Simulation summary

Q: What does PBEsol ΔSCF on r²SCAN+rVV10 geometries give for a C atom (in C3H7O; bonded to 3 H and C; one of 2 alike) of reacted acetone (turned into C3H7O (with H from the slab, on Si)) on Si(111), with one H on each top Si atom (coverage 0.87 per nm²) (remark: other products may be lower)?
A: The core-level C 1s binding energy (from the vacuum level of the adsorbate-free surface, calibrated to one measured line) is 289.45 eV.

Q: What does HSE06 ΔSCF on r²SCAN+rVV10 geometries give for a C atom (in C6H16HfN2; bonded to 3 H and C; 2.7 Å above the adsorbate-free surface's top heavy atom) of the adsorbed product of the step O-H* + O-Hf(NEtMe)3* → (O)2Hf(NEtMe)2* + HNEtMe (earlier: Hf(NEtMe)4 binds at O-H and loses NEtMe as HNEtMe) on a-InGaZnO₄ functionalized with OH at 6.9 groups/nm² (areal coverage of 0.86 per square nanometer) (remark: its lab check passed, but had no case like this; one small patch, and a learned potential made the glass; the surface is metastable, as it has a lower form; the product may have lower forms)?
A: The core-level C 1s binding energy (from the vacuum level of the adsorbate-free surface, calibrated to one measured line) is 290.43 eV.

Task: estimate the PBEsol ΔSCF on r²SCAN+rVV10 geometries result for a C atom (bonded to H, 2 C and Ir; one of 5 alike) of intact adsorbed (1,3-cyclohexadiene)(methylcyclopentadienyl)iridium on bare Ir(111) (coverage 0.98 per nm²) (remark: its lab check passed, but had no case like this; partly dissociated, with a bond stretched by over 18%).
Answer: core-level C 1s binding energy (from the Fermi level, calibrated to one measured line) 284.04 eV

Q: What does PBEsol ΔSCF on r²SCAN+rVV10 geometries give for a C atom (bonded to 2 H and 2 F) of intact adsorbed CH2F2 on a-HfO₂ functionalized with OH at 6.7 groups/nm² (areal coverage of 0.84 per square nanometer) (remark: its lab check passed, but had no case like this; one small patch, and a learned potential made the glass; less sure, as electrons probably drifted into a level that the hole pulls down)?
A: The core-level C 1s binding energy (from the vacuum level of the adsorbate-free surface, calibrated to one measured line) is 294.63 eV.

Task: estimate the PBEsol ΔSCF on r²SCAN+rVV10 geometries result for a C atom (in CHCoO2; bonded to H, 2 O and Co) of the adsorbed product of the step O-Co(C5H5)* + HCOOH → O-Co(O2CH)* + CpH (earlier: CoCp2 binds at O-H and loses Cp as CpH) on α-cristobalite SiO₂(101) slab with single (Q3) silanols at a coverage of 4.9 nm⁻² (areal coverage of 0.61 per square nanometer) (remark: its lab check passed, but had no case like this; the product may have lower forms; less sure, as electrons probably drifted into a level that the hole pulls down).
Answer: core-level C 1s binding energy (from the vacuum level of the adsorbate-free surface, calibrated to one measured line) 294.12 eV

Task: estimate the r²SCAN ΔSCF on r²SCAN+rVV10 geometries result for a C atom (bonded to H and 2 C; one of 5 alike) of intact adsorbed aniline on In₂O₃(111) (bixbyite, clean surface) (areal coverage of 0.56 per square nanometer).
Answer: core-level C 1s binding energy (from the vacuum level of the adsorbate-free surface, calibrated to one measured line) 290.34 eV

Q: What does r²SCAN ΔSCF on r²SCAN+rVV10 geometries give for a C atom (in C5H5; bonded to H and 2 C; one of 4 alike) of reacted MgCp2 (split into C5H5Mg (on N and Si) and C5H5 (on Si)) on bare β-Si3N4(0001) (coverage 0.67 per nm²) (remark: its lab check passed, but had no case like this; the surface is metastable, as it has a lower form; other products may be lower)?
A: The core-level C 1s binding energy (from the vacuum level of the adsorbate-free surface, calibrated to one measured line) is 289.56 eV.

Q: What does r²SCAN ΔSCF on r²SCAN+rVV10 geometries give for a C atom (bonded to O and Mo; one of 5 alike) of intact adsorbed Mo(CO)6 on bare MgO(100) (coverage 0.71 per nm²) (remark: its lab check passed, but had no case like this; a bond of the surface opens; less sure, as electrons probably drifted into a level that the hole pulls down)?
A: The core-level C 1s binding energy (from the vacuum level of the adsorbate-free surface, calibrated to one measured line) is 291.11 eV.